DFT results

* α-cristobalite SiO2(101) with 4.9 single silanols per nm², Sb atom (in C2H6NSb; bonded to N, and to O of the surface) of the adsorbed product of the step O-Sb(NMe2)2* + H → O-Sb(NMe2)* + HNMe2 (earlier: Sb(NMe2)3 binds at O-H and loses NMe2 as HNMe2), coverage 0.61 per nm²: r2SCAN+rVV10 (remark: the product may have lower forms) antimony–nitrogen bond length 2.01 Å, adsorbate–substrate bond distance d(Sb–O) 2.01 Å, height h above the top non-H atom of the adsorbate-free slab 1.4 Å